Calculated properties

| Formula | Symmetry | Case | Theory | Remark | Result |
|---|---|---|---|---|---|
| clean W(110) | - | Mo(CO)6 adsorbed on a full inhibitor layer of 1,3-dimethylimidazol-2-ylidene (bound by IMe → C5H7N2* + ½ H2; 3.4 per nm²), less one molecule per cell,, 1.48 nm² periodic slab model | transition-state theory on rev-vdW-DF2//r2SCAN+rVV10 | not checked against measurements; the adsorbed molecule has taken so much charge that it has all but reacted; with estimated vibrations | Arrhenius activation energy of molecular desorption (250 °C) 3.80 eV; log10 of the rate constant of molecular desorption in s⁻¹ (150 °C) -25.8; log10 of the rate constant of molecular desorption in s⁻¹ (250 °C) -17.1; log10 of the rate constant of molecular desorption in s⁻¹ (350 °C) -11.2 |
| OH-terminated amorphous SiO₂ (4.1 OH nm⁻²) | - | reaction [C2H3O2]* + HfCl4 → Cl* + [C2H3O2]HfCl3 at a full inhibitor layer of acetic acid (bound by AcOH + OH* → C2H3O2* + H2O; 3.4 per nm²), less one molecule per cell,, 1.45 nm² periodic slab model | rev-vdW-DF2//r2SCAN+rVV10 | not checked against measurements; one patch of a glass that a learned potential made; the slab has a lower form | transition-state energy (relative to the separated reactants) 0.37 eV; activation barrier (from the adsorbed state) 1.37 eV; reaction energy (from the separated reactants to the adsorbed products) -0.66 eV; reaction energy (from the separated reactants to the separated products) 0.10 eV |
| AlSb (aluminum antimonide) | F4̄3m | antiphase domain boundary on (110), translated parallel to the fault from the ideal position, 2×10²⁰ conduction electrons per cm³ | DFT (r2SCAN) | - | expansion normal to the fault 0.077 Å |
| interstitial H near the Si(001)/Al₂O₃ interface | - | 7.9 Å into the Si from interface 2, the lower (001) face of Si against Al2O3, bonded to 2 Si at charge +1, bonded to 1 Si at charge -1, Fermi level at the VBM of Si, against H2 molecules | hybrid DFT (HSE06) | one site in one model; not checked against measurements | formation energy (charge +1) 0.87 eV; formation energy (charge 0) 1.69 eV; formation energy (charge -1) 2.41 eV |